Simulation summary

compound & system & theory & remark & result \\
\hline
acetone adsorbed on amorphous HfO2 with 6.7 OH per nm² & associative (non-dissociative) adsorption at 0.84 nm⁻² & r2SCAN+rVV10 & not checked against measurements; one small patch, and a learned potential made the glass; a bond of the surface opens & E_ads (negative for stable adsorption) -1.11 eV \\
CF4 adsorbed on bare Cu2O(111) & coverage 0.81 per nm², intact & RPBE-D3//r2SCAN+rVV10 & not checked against measurements; the surface is metastable, as it has a lower form & E_ads (negative for stable adsorption) -0.16 eV \\
SiCl3F adsorbed on Si-terminated NbSi2(10-12) & - & r2SCAN+rVV10//rev-vdW-DF2 & the same calculation in rev-vdW-DF2 missed its lab check & adsorption energy (negative values indicate binding) -0.40 eV; ΔEf [HF(g)/SiH4(g)/HCl(g)/H2(g) reference] -4.26 eV \\
RuCp2 adsorbed on bare Si(100), with buckled dimers (p(2×2)) & coverage 0.85 per nm², intact & r2SCAN+rVV10 & this method missed its lab check; partly dissociated, with a bond stretched by over 18% & E_ads (negative for stable adsorption) -2.21 eV \\
N on Cl-saturated Ge(100)-2×1 (one Cl per dimer atom) & areal density of adsorbates: 0.78 nm⁻² & ωB97M-V//r2SCAN+rVV10 & not checked against measurements; distant slab atoms move, so it may depend on the cell's size; a bond of the surface opens & E_ads (negative for stable adsorption) -3.38 eV; adsorption energy per half N2 molecule consumed, free N2 as reference 1.63 eV \\
MoO2Cl2 on hydroxylated wurtzite-phase ZnO(0001) carrying 5.6 μ-OH groups per nm² & associative (non-dissociative) adsorption at 0.92 nm⁻² & rev-vdW-DF2//r2SCAN+rVV10 & not checked against measurements; partly dissociated, with a bond stretched by over 18%; the slab has an unscreened polarization field; a bond of the surface opens & E_ads (negative for stable adsorption) -3.20 eV \\
SiF2 on an a-SiO2 surface with an OH density of 4.1 nm⁻² & associative (non-dissociative) adsorption at 0.69 nm⁻² & HSE06-D3//r2SCAN+rVV10 & the same calculation in r2SCAN+rVV10 missed its lab check; one small patch, and a learned potential made the glass; the surface is metastable, as it has a lower form; at best metastable, as a reacted form is lower in r2SCAN+rVV10 & E_ads (negative for stable adsorption) -0.81 eV \\
CpH adsorbed on Al-terminated RuAl(100) & - & rev-vdW-DF2 & this method missed its lab check & adsorption energy (negative values indicate binding) -1.52 eV; E_f (vs. CH4(g), H2(g)) 4.48 eV \\
SiHMe3 adsorbed on amorphous Si3N4 with 4.3 NH2 and 4.3 NH per nm² & associative (non-dissociative) adsorption at 0.86 nm⁻² & ωB97M-V//r2SCAN+rVV10 & not checked against measurements; one small patch, and a learned potential made the glass; the surface is metastable, as it has a lower form; at best metastable, as a reacted form is lower in r2SCAN+rVV10 & E_ads (negative for stable adsorption) -0.51 eV \\
adsorbed CH3C(O)CHCCH2 on the Si-terminated (011) facet of PtSi (axes chosen so that b < a < c) & - & rev-vdW-DF2 & this method missed its lab check & adsorption energy (negative values indicate binding) -3.31 eV; E_form (ref. CH4(g), H2O(g), H2(g)) 3.97 eV \\
RuCp2 adsorbed on fluorinated anatase TiO2(101), with 5.2 terminal F and 5.2 bridging F per nm² & associative (non-dissociative) adsorption at 0.86 nm⁻² & RPBE-D3//r2SCAN+rVV10 & not checked against measurements; the gap nearly closes, so it's sensitive to the cell and method & E_ads (negative for stable adsorption) -0.95 eV \\
SiH4 adsorbed on the bare (110) facet of Mo & associative (non-dissociative) adsorption at 0.89 nm⁻² & RPA@PBEsol//r2SCAN+rVV10 & not checked against measurements; partly dissociated, with a bond stretched by over 18%; at best metastable, as a reacted form is lower in r2SCAN+rVV10 & E_ads (negative for stable adsorption) -2.28 eV \\